Simulation summary

Q: What does LAK on r2SCAN geometries give for a Ga atom (bonded to 4 O at 1.80 to 1.89 Å) (the higher in coupling of 2 such) in amorphous In-Ga-Zn oxide (In:Ga:Zn = 4:2:3) (defect-free, quenched sample 2) (remark: such values missed their lab check; a learned potential made the glass)?
A: The ⁷¹Ga quadrupolar coupling constant C_Q is 16.8 MHz.

Q: What does HSE06 on r2SCAN geometries give for a Ga atom (bonded to 4 O; 3.70 Å from the defect) at an O vacancy holding two H (charge +2; as one H on metal and a hydroxyl; the missing O was bonded to 1 In, 1 Ga and 1 Zn; nearest metals Ga at 1.8 Å, In at 2.1 Å, Zn at 2.6 Å, Ga at 3.1 Å and Zn at 3.8 Å) in low-density non-crystalline InGaZnO₄ (mass density 4.75 g/cm³) (remark: such values missed their lab check; a learned potential made the glass)?
A: The ⁷¹Ga quadrupolar coupling constant C_Q is 22.3 MHz.

Q: What does LAK on r2SCAN geometries give for a Ga atom (bonded to 5 O and 1 H; to 5 O without the defect; 1.76 Å from the defect) at interstitial H (charge -1; as H on metal; nearest metals Ga at 1.7 Å, Ga at 1.8 Å, Ga at 3.2 Å, Ga at 3.3 Å and Ga at 3.6 Å) in amorphous Ga-Zn-O with Ga:Zn = 2:1 (remark: such values missed their lab check; a learned potential made the glass; usually not the lowest form at this charge; includes a lasting rearrangement of the glass)?
A: The ⁷¹Ga quadrupolar coupling constant C_Q is 11.2 MHz.

Q: What does HSE06 on r2SCAN geometries give for a Ga atom (bonded to 5 O at 1.91 to 2.09 Å) in amorphous form of Ga₂O₃ (defect-free, quenched sample 1) (remark: such values missed their lab check; a learned potential made the glass)?
A: The ⁷¹Ga quadrupolar coupling constant C_Q is -19.5 MHz.